We ran GGA-PBEsol on the non-polar Pbcn phase of HfO2 with 6.25% of the cations replaced by Ti (clamped to the polar phase's (001) plane at +2% biaxial strain, in its own lowest orientation, one quasi-random Hf30Ti2O64 cell) (remark: not checked against measurements) and found that its energy relative to the polar Pca21 film is 105.7 meV per formula unit. We ran HSE06 on r²SCAN geometries on a Zn atom (bonded to 4 O; 2.98 Å from the defect) at an O vacancy with one H 2.2 Å away (charge -1; as H on metal; the missing O was bonded to 1 Ga and 2 Zn; the metals nearest to the vacant site are In at 1.6 Å, In at 1.8 Å, Ga at 2.5 Å, Zn at 2.6 Å and Zn at 3.2 Å) in amorphous In-Ga-Zn oxide (In:Ga:Zn = 2:1:3) (remark: such values missed their lab check; a learned potential made the glass; the structure isn't a minimum in HSE06; metals trap two of the electrons, and in HSE06 such forms are almost never as stable as charge +1; includes a lasting rearrangement of the glass) and found that its quadrupole coupling C_Q of ⁶⁷Zn is 24.0 MHz. When a silicon–silicon defect pair (Si_{C}–Si_{C}) in 4H-carborundum (in its lowest form at each charge) is calculated with r2SCAN meta-GGA (remark: not checked against measurements), the lowest principal value of the elastic dipole (positive if it expands the crystal) (charge 0) is 40.2 eV, the middle principal value of the elastic dipole (positive if it expands the crystal) (charge 0) is 45.6 eV and the highest principal value of the elastic dipole (positive if it expands the crystal) (charge 0) is 46.7 eV. We ran harmonic transition-state theory on RPBE//rev-vdW-DF2 on SiHCl3(a) → SiHCl2(a) + Cl(a) on Si-terminated t-MoSi2(112) predosed to a coverage of 19.4 Mo atoms/nm² (1.24 nm² cell) (remark: no saddle was found on the path; further bonds break past the saddle) and found that its log10 of the reaction probability per collision from the gas (300 °C) is -6.2.